Compound & Space group & System & Theory & Remark & Result \\
\hline
HfSiO₄-covered Si(001) & - & O atom (bonded to 1 Si at 1.62 Å and 1 Hf at 1.94 Å with an angle of 178°; 2.1 Å from the defect's centre; 0.5 Å into the amorphous HfSiO4 from the interface) at an O vacancy (charge 0; 0.4 Å into the amorphous HfSiO4 from the interface) in a stack & r2SCAN ΔSCF on HSE06 geometries & atoms' shifts narrowly missed their lab check; one small model of the interface & ΔBE(O 1s) vs. the interior mean of defect-free amorphous HfSiO₄ -0.61 eV \\
amorphous oxide of Ga and Zn in the atomic ratio 1:2 & - & O atom (of a hydroxyl; neighbours Ga at 1.84 Å (which has 4 O), Ga at 1.88 Å (4 O); H at 0.996 Å; 1.0 Å from the defect) at interstitial H (charge -1; as a hydroxyl; nearest metals Ga at 2.4 Å, Ga at 2.5 Å, Zn at 2.8 Å, Ga at 2.8 Å and Zn at 3.3 Å) & HSE06 ΔSCF on r2SCAN geometries & a learned potential made the glass; it may ionize in a larger cell; metals trap two of the electrons, and in HSE06 such forms are almost never as stable as charge +1; includes a lasting rearrangement of the glass; without the cell's charged background, about 0.2 eV higher per unit of positive charge & O 1s XPS binding energy shift vs. the mean over O atoms in the defect-free film 1.92 eV \\
hexagonal La₂O₃ & - & oxygen-silicon pair (Oᵢ–Si_La), charge -1, on the O site with 4 La at 2.37 to 2.45 Å, atom: O with 1 Si at 1.63 Å and 3 La at 2.49 to 2.62 Å, part of the defect & HSE06 ΔSCF on r2SCAN geometries & such values missed their lab check & O 1s binding energy minus its site-averaged value in the defect-free lattice 0.36 eV \\
amorphous In-Ga-Zn-O (In:Ga:Zn = 3:2:1) & - & O atom (neighbours Ga at 1.88 Å (which has 4 O), Ga at 2.02 Å (5 O), In at 2.28 Å (6 O), In at 2.49 Å (6 O)), defect-free quenched configuration #3 & HSE06 ΔSCF on r2SCAN geometries & not checked against measurements; a learned potential made the glass & O 1s XPS binding energy shift vs. the mean over O atoms in the defect-free film 0.06 eV \\
hydroxylated (111) surface of bixbyite-type Y₂O₃ with a bridging OH coverage of 3.1 nm⁻² & - & O atom (in C2H3O2; bonded to C, and to 2 Y of the surface) of reacted acetic acid (split into C2H3O2 (on Y) and H (on O)), areal coverage of 0.52 per square nanometer & PBEsol ΔSCF on r2SCAN+rVV10 geometries & not checked against measurements; other products may be lower & O 1s binding energy shift relative to O bonded to C in gas-phase AcOH -2.34 eV \\
(0001) GaN capped with Al₂O₃ & - & O atom (bonded to 1 H at 0.98 Å and 2 Al at 1.85 to 1.89 Å; bonded to the added H; 5.1 Å into the amorphous Al2O3 from the interface at the N face (000-1) of GaN) at interstitial H (charge +1; 5.3 Å into the amorphous Al2O3 from the interface at the N face (000-1) of GaN) in a stack & PBEsol ΔSCF on HSE06 geometries & atoms' shifts narrowly missed their lab check; one small model of the interface; the glass has partly ordered; includes a wider rearrangement of the stack & XPS binding-energy shift of O 1s from the same atom's defect-free value 2.22 eV; initial-state O 1s binding energy shift relative to the same atom in the defect-free structure 1.73 eV; ΔEB^final(O 1s), screening term only, vs. the same atom without the defect 0.49 eV \\
rutile GeO₂ & P4₂/mnm, No. 136 & vacancy-gallium pair (Vac_O–Ga_Ge), charge -1, atom: O with 2 Ge at 1.86 to 1.87 Å and 1 Ga at 1.91 Å, 1.9 Å from the defect & PBEsol ΔSCF on r2SCAN geometries & such values missed their lab check & O 1s core-level shift relative to the perfect crystal -0.55 eV \\
amorphous In-Ga-Zn-O (In:Ga:Zn = 3:1:1) & - & O atom (neighbours Ga at 1.88 Å (which has 5 O), Zn at 1.95 Å (4 O), In at 2.11 Å (6 O); 2.21 Å from the defect) at an O vacancy (charge +2; the missing O was bonded to 1 In and 2 Ga; nearest metals Ga at 2.1 Å, Ga at 2.2 Å, In at 2.8 Å, In at 3.4 Å and In at 3.5 Å) & HSE06 ΔSCF on r2SCAN geometries & not checked against measurements; a learned potential made the glass; without the cell's charged background, about 0.2 eV higher per unit of positive charge & O 1s XPS binding energy shift vs. the mean over O atoms in the defect-free film -0.13 eV \\
amorphous In-Ga-Zn-O (In:Ga:Zn = 2:1:1) & - & O atom (neighbours Ga at 1.86 Å (which has 4 O), Ga at 1.90 Å (3 O), Zn at 1.99 Å (4 O); 3.15 Å from the defect) at an O vacancy with one H 2.6 Å away (charge -1; as H on metal; the missing O was bonded to 1 In, 1 Ga and 2 Zn; the metals nearest to the vacant site are Ga at 1.6 Å, In at 1.7 Å, Zn at 2.2 Å, Zn at 2.3 Å and Zn at 3.6 Å) & LAK ΔSCF on r2SCAN geometries & not checked against measurements; a learned potential made the glass; metals trap two of the electrons, and in HSE06 such forms are almost never as stable as charge +1; without the cell's charged background, about 0.2 eV higher per unit of positive charge & O 1s XPS binding energy shift vs. the mean over O atoms in the defect-free film 0.27 eV \\
hydroxylated m-HfO₂(1̄11) with terminal and bridging OH coverages of 2.3 and 2.3 nm⁻² & - & O atom (in C6H14O2Ti; bonded to C and Ti, and to Hf of the surface) of the adsorbed product of the step O-H* + O-Ti(OiPr)3* → (O)2Ti(OiPr)2* + iPrOH (earlier: Ti(OiPr)4 binds at O-H and loses OiPr as iPrOH), areal coverage of 0.76 per square nanometer & HSE06 ΔSCF on r2SCAN+rVV10 geometries & not checked against measurements; the product may have lower forms & O 1s CLS relative to the O bonded to C and Ti in gas-phase titanium(IV) isopropoxide, Ti(OiPr)4 -0.39 eV \\
a-InGaZnO₄ obtained at a quenching rate of 3 K ps⁻¹ & - & O atom (of a hydroxyl; neighbours Ga at 1.94 Å (which has 5 O), In at 2.29 Å (6 O), In at 2.62 Å (6 O); H at 0.972 Å; 0.97 Å from the defect) at interstitial H (charge +1; as a hydroxyl; nearest metals Ga at 2.5 Å, In at 2.7 Å, Ga at 2.9 Å, In at 3.1 Å and Zn at 3.1 Å) & HSE06 ΔSCF on r2SCAN geometries & a learned potential made the glass; without the cell's charged background, about 0.2 eV higher per unit of positive charge & O 1s XPS binding energy shift vs. the mean over O atoms in the defect-free film 1.40 eV \\
SiO₂-covered Si(001) & - & O atom (bonded to 2 Si at 1.61 to 1.63 Å with an angle of 152°; 3.2 Å from the defect's centre; 0.4 Å into the amorphous SiO2 from the interface) at a regular Si-Si bond with added H (charge +1; 0.1 Å into the Si from the interface) in a stack & PBEsol ΔSCF on HSE06 geometries & atoms' shifts narrowly missed their lab check; one small model of the interface; the passivant doesn't stay bonded at the defect; the named bond stays whole, and another breaks & XPS binding-energy shift of O 1s from the same atom's defect-free value 0.65 eV; initial-state O 1s binding energy shift relative to the same atom in the defect-free structure 0.76 eV; ΔEB^final(O 1s), screening term only, vs. the same atom without the defect -0.11 eV \\
a-ZrO₂-coated a-Al₂O₃ & - & O atom (bonded to 3 Al at 1.80 to 1.95 Å and 1 Zr at 2.49 Å; 2.2 Å from the defect's centre; 1.8 Å into the amorphous Al2O3 from the interface) at an O vacancy (charge 0; 3.0 Å into the amorphous Al2O3 from the interface) in a stack & PBEsol ΔSCF on HSE06 geometries & atoms' shifts narrowly missed their lab check; one small model of the interface; includes this model's interface dipole & ΔBE(O 1s) vs. the interior mean of defect-free amorphous ZrO₂ 0.55 eV; oxygen 1s chemical shift excluding final-state screening, referred to the average photoemission line inside the amorphous ZrO₂ film without the defect -0.10 eV; final-state contribution to the O 1s core-level shift relative to the mean line inside defect-free amorphous ZrO₂ 0.65 eV \\
ZrHfO₄ & Pc, No. 7 & vacancy-tantalum pair (Vac_O–Ta_Hf), polar orthorhombic phase, Hf and Zr in alternate (001) planes, charge -3, on the O site with 2 Zr at 2.04 to 2.16 Å and 1 Hf at 2.13 Å, atom: O with 1 Ta at 2.07 Å, 1 Zr at 2.08 Å and 1 Hf at 2.11 Å, 2.1 Å from the defect & HSE06 ΔSCF on r2SCAN geometries & such values missed their lab check & O 1s core-level shift relative to the same site in the perfect crystal -0.65 eV; O 1s binding energy minus its site-averaged value in the defect-free lattice -0.89 eV \\
a-SiO₂-coated a-InGaZnO₄ & - & O atom (bonded to 1 Si at 1.63 Å and 2 In at 2.10 to 2.47 Å; 2.9 Å from the defect's centre; 1.5 Å into the amorphous InGaZnO4 from the interface) at an O vacancy with added N (charge 0; spin moment 1 μB; 1.3 Å into the amorphous InGaZnO4 from the interface) in a stack & HSE06 ΔSCF & atoms' shifts narrowly missed their lab check; one small model of the interface; the mean of any spin-split line & XPS binding-energy shift of O 1s from the same atom's defect-free value -0.25 eV \\
amorphous oxide of Ga and Zn in the atomic ratio 1:1 & - & O atom (neighbours Ga at 1.83 Å (which has 4 O), Ga at 1.88 Å (4 O), Zn at 1.97 Å (5 O)), defect-free quenched configuration #7 & HSE06 ΔSCF on r2SCAN geometries & not checked against measurements; a learned potential made the glass & O 1s XPS binding energy shift vs. the mean over O atoms in the defect-free film 0.32 eV \\